Calculated properties

a fcc Ag(111)/rhombohedral AlF$_{3}$(01-12) Schottky contact was studied in r²SCAN+rVV10 with HSE06 band edges (remark: this method failed a lab check: a barrier's change between two metals on one substrate), where its n-SBH equals 1.87 eV and its p-SBH equals 8.87 eV.

a trigonal SiTe$_{2}$(0001)/2H-AgAlO$_{2}$(11-20) Schottky contact was studied in r²SCAN+rVV10 with HSE06 band edges (remark: this method failed a lab check: a barrier's change between two metals on one substrate), where its n-SBH equals 1.90 eV and its p-SBH equals 0.972 eV.

Within r²SCAN+rVV10 with HSE06 band edges, a hexagonal Co(0001)/orthorhombic ScAlO$_{3}$(110) Schottky contact, fit 2 (remark: this method failed a lab check: a barrier's change between two metals on one substrate) is found to have an n-SBH of 2.24 eV and a p-SBH of 4.29 eV.

Within r²SCAN+rVV10 with HSE06 band edges, an α2-Ti$_{3}$Al(0001)/tetragonal LaOF(100) Schottky contact, fit 2 (remark: this method failed a lab check: a barrier's change between two metals on one substrate) is found to have an n-SBH of 1.95 eV and a p-SBH of 4.44 eV.

Within r²SCAN+rVV10 with HSE06 band edges, a fcc Pt(111)/rhombohedral InBO$_{3}$(10-14) Schottky contact (remark: this method failed a lab check: a barrier's change between two metals on one substrate) is found to have an n-SBH of 2.07 eV and a p-SBH of 2.69 eV.

a hexagonal Mg(0001)/rhombohedral NaScO$_{2}$(0001) Schottky contact was studied in r²SCAN+rVV10 with HSE06 band edges (remark: this method failed a lab check: a barrier's change between two metals on one substrate), where its n-SBH equals 4.99 eV and its p-SBH equals 0.796 eV.

the X1 oxyorthosilicate-structured La$_{2}$SiO$_{5}$(100)/Pt(001) interface was studied in r²SCAN+rVV10 with HSE06 band edges, where its n-SBH equals 3.71 eV.

a monoclinic HfTe$_{3}$(001)/orthorhombic In$_{4}$Se$_{3}$(010) Schottky contact was studied in r²SCAN+rVV10 with HSE06 band edges (remark: this method failed a lab check: a barrier's change between two metals on one substrate), where its n-SBH equals 0.750 eV and its p-SBH equals -0.127 eV.

a cubic ZrB$_{12}$(110)/rock-salt MgO(100) Schottky contact was studied in r²SCAN+rVV10 with HSE06 band edges (remark: this method failed a lab check: a barrier's change between two metals on one substrate), where its n-SBH equals 2.00 eV and its p-SBH equals 4.69 eV.

I4/mmm WSi2(001) on P4/nmm AgLaOS(001) was studied in r²SCAN+rVV10 with HSE06 band edges (remark: this method failed a lab check: a barrier's change between two metals on one substrate), where its n-SBH equals 0.969 eV and its p-SBH equals 1.42 eV.

a hexagonal Zr(10-11)/TiO$_{2}$(110) (P4$_{2}$/mnm) Schottky contact was studied in r²SCAN+rVV10 with HSE06 band edges (remark: this method failed a lab check: a barrier's change between two metals on one substrate), where its n-SBH equals 0.375 eV and its p-SBH equals 3.00 eV.

Within r²SCAN with HSE06 band edges, BAs(001) with a TaC overlayer (remark: this method failed a lab check: a barrier's change between two contacts on one III–V crystal; this method failed a lab check: a barrier's change between two nitrides or other such compounds on Si or Ge) is found to have an n-SBH of 1.20 eV and a p-SBH of 0.565 eV.